Calculations on the point defect Ru$_{\mathrm{Nb}}$[0] in AuNb$_{2}$Ru$_{2}$ (#127) (30-atom supercell, elemental reference states) with DFT (PBEsol) yield a defect formation energy of 1.38 eV. With SevenNet-0 (machine-learned potential), we obtain for a neutral N interstitial in PdCu4Sb (F-43m) (24-atom cell, from the pure elements) a defect formation energy of 1.37 eV. Calculations on the point defect Sn$_{\mathrm{Mg}}$[0] (14-fold site) in BaMg$_{6}$Sn$_{2}$ (#123) (36-atom supercell, elemental reference states) with hybrid DFT (HSE06) (remark: doubtful: it includes the strain energy of another functional's geometry) yield a defect formation energy of -0.22 eV. Calculations on the point defect V$_{\mathrm{Pb}}$[0] (next to 2 Se and 4 Te) in Pb$_{4}$SeTe$_{3}$ (#65) (32-atom supercell, elemental reference states) with DFT-LDA (remark: doubtful: it includes the strain energy of another functional's geometry) yield a defect formation energy of 2.34 eV. Calculations on the point defect V$_{\mathrm{Si}}$[0] (next to 1 Ge, 4 Si, 3 Ta and 2 Ti) in Ge$_{3}$Si$_{5}$Ta$_{2}$Ti$_{2}$ (#5) (24-atom supercell, elemental reference states) with DFT (r2SCAN) yield a defect formation energy of 1.92 eV. With BEEF-vdW, we obtain for the point defect O$_{\mathrm{i}}$[0] in Ba$_{6}$Bi$_{3}$O$_{2}$ (#139) (33-atom supercell, elemental reference states) (remark: doubtful: it includes the strain energy of another functional's geometry) a defect formation energy of -2.32 eV. With SevenNet-l3i5 (machine-learned potential), we obtain for a neutral Hf-on-Zr antisite in HfZrAsP (P-6m2) (32-atom cell, from the pure elements) a defect formation energy of 0.21 eV. Calculations on the point defect V$_{\mathrm{Si}}$[0] in Al$_{6}$RuSi$_{2}$ (#157) (27-atom supercell, elemental reference states) with hybrid DFT (HSE06) (remark: doubtful: it includes the strain energy of another functional's geometry) yield a defect formation energy of 1.53 eV.